DFT results

At the HSE06 + one-dimensional multiphonon theory level, the (V_As–O_As) defect complex in zinc blende GaAs (F-43m) (total magnetic moment 1 μB for q = -1 and 0 μB for q = -2, metastable configuration at q = -1) (remark: one charge is never the lowest (negative U); the same atoms are lower as another defect; one vibration describes it poorly; such values missed their lab check badly, and real capture can be far faster) shows an electron capture cross section by direct multiphonon emission at 300 K for the defect in charge state -1 of 1.2e-16 cm², an electron capture cross section by direct multiphonon emission at 150 K for the defect in charge state -1 of 2.6e-17 cm², an electron capture cross section by direct multiphonon emission at 450 K for the defect in charge state -1 of 1.8e-16 cm², a direct multiphonon electron capture coefficient at 300 K for the defect in charge state -1 of 5.6e-09 cm³/s and an Eσ for electron capture near 300 K, initial charge state q = -1 of 0.03 eV. According to rev-vdW-DF2 on r2SCAN+rVV10 geometries, the reaction Si-O + NH3 → Si-NH2 + H-O of one molecule with one Si-O bond in HfSiO4 in non-crystalline form (one scissile bond of 1.6 Å selected for a low-lying transition state, with 4 O around the target Si and 2 Si around the leaving O, whose other bond is at 130° to it) (remark: barely checked against measurements; a learned potential made the glass; other bonds change too; probably about 0.2 eV too low, to judge by coupled cluster on molecules; the search is unsure in glasses with a metal; includes the molecule's move from another atom, where it may react more easily; the attacked bond doesn't fully break) has a barrier height from the molecule's lowest-energy configuration adjacent to the bond of 1.46 eV. According to HSE06-D3(BJ)//r2SCAN+rVV10, the etch step (*Ge)3Ge(CH3) + HF(g) → (*Ge)2GeF(CH3) + *GeH (HF breaking the Ge-Ge back bond) on Ge(111), with one H on each top Ge atom (1.25 nm² cell) (remark: not checked against measurements) has an adsorption energy before reaction (negative if bound) of -0.16 eV and a reaction energy from the separated reactants to the product of 0.75 eV. At the optB86b-vdW on r2SCAN geometries level, K diffusion by exchange with a vacancy in Nb4N3 (I4/mmm) (substituting for Nb, as a complex with a vacant Nb site) (remark: the same calculation in r2SCAN missed its lab check) shows an Ea for diffusion at constant cv of 3.38 eV. At the r2SCAN+rVV10 level, the reaction O(surface) + F2(g) → 2 F(surface) + 1/2 O2(g) on fluorinated anatase TiO2(101), with 5.2 terminal F and 5.2 bridging F per nm², after replacing 0.9 O per nm² by 2 F each (1.16 nm² cell) (remark: not checked against measurements; a rebuilt layer, which a real surface needn't reach) shows a mean differential reaction energy over the range from zero to this coverage of -3.42 eV. According to harmonic transition-state theory on r2SCAN+rVV10//rev-vdW-DF2, the reaction Ti(CH3)2Cp2* → Ti(CH2)(CH3)Cp2* + H* on Si/Ti-terminated Ti5Si3(0001) (remark: the same calculation in rev-vdW-DF2 missed its lab check on barriers; a bond is so stretched that an adsorbate may be little more than its pieces; run without spin, with rev-vdW-DF2's change with spin added; the program warned about an electronic state; an adsorbate's ring lies on the surface, and has nearly left its metal; only an estimate, as no saddle converged) has a lg(k_rev/s⁻¹) at 300 °C, site-normalised, unit coverages of -9.1. According to r2SCAN on HSE06 geometries, the (Ge_Si–B_C) defect complex in 4H-SiC (4H polytype, charge +1, spin 1, on the hexagonal site of Si and the quasi-cubic site of C, about C1 symmetry, nucleus: B with 3 Si at 1.93 to 2.00 Å and 1 Ge at 2.04 Å, part of the defect and with the most spin) (remark: the ground state is unsure; in a test radical the isotropic part was over 25% off the all-electron value) has a ¹¹B isotropic HFCC of 24.8 MHz and a ¹¹B anisotropic hyperfine constant b (A∥ = a + 2b) of -8.81 MHz. At the r2SCAN+rVV10//rev-vdW-DF2 level, the reaction Hf(MeCp)2(CH3)* → Hf(MeCp)2* + CH3* on Hf/N-terminated HfN(100) (remark: this method puts whole depositions too far uphill) shows a reaction energy with each species adsorbed separately of -0.16 eV. At the RPBE//r2SCAN+rVV10 level, the reaction N2H4 → NHNH2* + H* (dissociative adsorption) on bare Ni(111) (0.83 nm² cell) (remark: r2SCAN+rVV10 missed its lab check on barriers) shows a surface reaction barrier from the adsorbed reactant, E_act of 1.12 eV, a ΔETS with reactants at infinite separation as reference of 0.76 eV and an Ea,rev of 1.39 eV. According to r2SCAN meta-GGA, Cl diffusion along the Σ13 (510)[001] symmetric tilt grain boundary in fcc Cu (remark: this method missed its lab check) has a solute segregation energy from the preferred site in bulk copper (negative for binding) of -1.70 eV. At the PBEsol on HSE06 geometries level, Ca on Hf's site next to W on Hf's site in monoclinic HfO2 (P21/c) (charge -2, spin 1, about C1 symmetry, nucleus: Hf with 7 O at 2.05 to 2.23 Å, 3.41 Å from the atom with the most spin) (remark: hardly checked against measurements for such a metal; the isotropic part lacks core polarization) shows an isotropic component of the ¹⁷⁷Hf hyperfine tensor of 5.97 MHz and a dipolar ¹⁷⁷Hf hyperfine coupling constant T (A∥ = a_iso + 2T) of 0.13 MHz. At the PBEsol on HSE06 geometries level, the (Hf_Al–Ca_Al) defect complex in corundum (Al2O3) (charge +1, spin 1/2, about C1 symmetry, nucleus: Hf with 6 O at 2.00 to 2.07 Å, part of the defect, 5.35 Å from the atom with the most spin) shows a spin density integrated over the atom's Voronoi cell of 0.000 electrons. According to HSE06 hybrid DFT, the (W_In–Ga_Zn) defect complex in InGaZnO4 (P2/m) (ordered cation arrangement, at the In site with 6 O nearest neighbours, mean distance 2.19 Å, net magnetization 1 μB in charge state +3 and 2 μB in charge state +2) (remark: the pair isn't bound at some charges; such values missed their lab check) has a reorganisation energy λ for q = +3, starting at the q = +2 equilibrium geometry of 0.98 eV, a HR factor, q = +3, starting at the q = +2 geometry of 22, a 1D effective phonon energy ħΩ, charge +3, +3/+2 CCD of 40 meV, a 1D effective phonon energy ħΩ, charge +2, +3/+2 CCD of 39 meV and a spectral width of the emission at T = 0 K (h⁺ capture, initial q = +2) of 0.49 eV. At the DFT (PBEsol) level, interstitial Fe (Fe_i) diffusion in c-BN (path: the lowest for long-range travel, charge 0) (remark: a rival form or path lies close; not checked against measurements) shows a migration volume ΔVm = ∂Em/∂P of 1.1 Å^3, a lowest slope of migration energy vs. tensile biaxial strain in the (001) plane among hop orientations of -102 meV/%, a dE_m/dε for in-plane biaxial strain, (001) plane (ε > 0 in tension, max. over orientations) of 28 meV/%, a minimum strain derivative of the migration barrier over orientations, uniaxial stress along [110] (tensile strain positive) of -212 meV/% and a maximum strain derivative of the migration barrier over orientations, uniaxial stress along [110] (tensile strain positive) of 118 meV/%. At the RPBE//r2SCAN+rVV10 level, the reaction Hf* + 4 F* + 4 CF3COOH(g) → Hf vacancy + Hf(CF3COO)4(g) + 4 HF(g) at a top Hf atom (originally bonded to 6 F; already out on the surface, 6.3 Å from its lattice site) on fluorinated monoclinic HfO2(-111), with 18.3 F per nm² (in a rebuilt form of the surface, 1.31 nm² cell) (remark: r2SCAN+rVV10 missed its lab check on which materials etch; the surface has many rebuilt forms, and lower ones may exist; the surface is metastable, as it has a lower form) shows an overall reaction energy per atom removed of 2.64 eV. According to detailed balance with unit sticking on optB88-vdW//rev-vdW-DF2, CH3OH on the Si/Ti-terminated C54 TiSi2(131) surface (a < b < c setting) (remark: the same calculation in rev-vdW-DF2 missed its lab check on binding energies) has a base-10 logarithm of the desorption rate constant in s⁻¹ at 200 °C of 2.3, a base-10 logarithm of the desorption rate constant in s⁻¹ at 300 °C of 4.6 and a base-10 logarithm of the desorption rate constant in s⁻¹ at 400 °C of 6.2. According to r2SCAN molecular dynamics, the recoil ejection of NH2 from the surface of AlN(0001), with NH2 on three in four of the top Al atoms and NH3 on the rest (kick along the outward normal to the group NH2 as a whole, which has 1 N-Al bond to the surface and whose N lies 0.57 Å below the highest atom, 1.00 nm² cell at 0 K, one trajectory after a recoil of 5.31 eV) has a sum of the sphere-projected local magnetic moments on the NH2 at 75.41 fs of 0.39 μB and a sum of the sphere-projected local magnetic moments on the NH2 at 93.41 fs of 0.38 μB. At the rev-vdW-DF2 level, a H-phase MoTe2 monolayer supported on a polar α-In2Se3-like Ga2Te3 monolayer (2×2 on √3×√3 cells, rotated by 30°, the polar layer strained to fit, the polar layer's dipole away from H-MoTe2, which lies on its sixfold side) (remark: not checked against measurements; rough, as the gap is nearly or fully closed) shows a calculated band gap of 0.04 eV. According to r2SCAN meta-GGA, Cu_i point defect near the SiO2-on-Si3N4 interface (0.5 Å into the amorphous SiO2 from interface 2, bonded to 2 N + 2 O at charge +2, bonded to 1 N + 1 O + 2 Si at charge -1) (remark: one site in one model; not converged with the cell's size; its depth differs with its charge; the same calculation in HSE06 missed its lab check) has a (+1/-1) charge transition level above the VBM of amorphous Si3N4 of 2.31 eV. At the DFT (PBEsol) level, the band of the C-C stretch of CH3 bonded to C (mixed with the rock of CH3 bonded to C; O-C stretch of CH bonded to two C and O; the lower in wavenumber of 2 such; one mode per cell) at the reacting site after the step AlMe2(OiPr) → AlMe(OiPr)* + Me* on bare (110)-oriented Mo (lateral cell size 1.1 nm²) (remark: not checked against measurements; the product may have lower forms) shows an IR intensity per cell with the field normal to the surface of 4.2 km/mol. At the r2SCAN meta-GGA level, an In atom (with a share of the trapped electrons; neighbours O at 2.10, 2.10 and 2.19 Å; nearest metal In at 3.02 Å; 1.81 Å from the defect) at an O vacancy (charge 0; the missing O was bonded to 2 In and 2 Zn; nearest metals In at 1.8 Å, In at 1.9 Å, Zn at 2.0 Å, Zn at 2.6 Å and Ga at 3.7 Å) in a-In–Ga–Zn–O with cation ratio In:Ga:Zn = 5:1:6 (remark: not checked against measurements; a learned potential made the glass; with the core hole its sign may differ) shows an initial-state contribution to the In 1s binding energy shift from the average over In atoms in the defect-free film of -0.09 eV and an initial-state contribution to the In 1s binding energy shift, referenced to the same atom with no defect present of 0.00 eV. According to r2SCAN ΔSCF on r2SCAN+rVV10 geometries, a surface Ru atom (bonded to 2 H and 9 Ru, and to C of the adsorbate; 0.1 Å above the adsorbate-free surface's top heavy atom) beside intact adsorbed CF2 on (0001) surface of ruthenium with every fcc hollow occupied by one hydrogen atom (0.99 nm⁻² coverage) (remark: its lab check passed, but had no case like this; at best metastable, as a reacted form is lower; a bond of the surface opens) has a Ru 3d5/2 core-level binding energy (CLBE, Fermi-level reference, aligned to one measured peak) of 279.87 eV, a ruthenium 3d5/2 core-electron binding energy shift (ΔCEBE) from the same level in the substrate of -0.12 eV, a ΔBE_initial(Ru 3d5/2) vs. substrate peak of -0.18 eV and a final-state component of the Ru 3d5/2 CLS (referenced to the substrate line) of 0.06 eV. According to PBEsol on r2SCAN geometries, the K_Ta defect in TaSi2 (P6_222) (Δμi ≤ 0 and vacancy E_f ≥ 0 as the only bounds on the rich limits, no limits from other compounds) (remark: not checked against measurements) has a heat of solution of bulk potassium at the Ta-rich limit of 6.59 eV and a heat of solution of bulk potassium at the Si-rich limit of 4.85 eV. At the optB88-vdW//rev-vdW-DF2 level, the reaction Co(iPr-amd)2(g) → Co(s) + HiPr-amd(g) + CH3CH(CH3)NCCH2(g) + CH3CN(g) + 1/2 C2H4(g) + H2(g) (HiPr-amd: N,N'-diisopropylacetamidine, iPr-amd: N,N'-diisopropylacetamidinate) (remark: this method missed its lab check, putting depositions too far uphill) shows a reaction energy (electronic) of 2.28 eV, a Gibbs free energy of reaction at 200 °C and 1 bar partial pressure of each gas of -0.98 eV, a Gibbs free energy of reaction at 300 °C and 1 bar partial pressure of each gas of -1.57 eV and a Gibbs free energy of reaction at 400 °C and 1 bar partial pressure of each gas of -2.16 eV.